At the HSE06@PBE level, a sheet of InGaSeTe (two layers, turned 180°, Se over a hollow) shows a calculated smallest valence-to-conduction band gap at the same k-point of 1.643 eV.
At the HSEsol level, a 2D sheet of cadmium bromide CdBr2 (double layer, interlayer rotation 180°, Br–Br eclipsed across the interface) shows a calculated smallest valence-to-conduction band gap at the same k-point of 4.280 eV.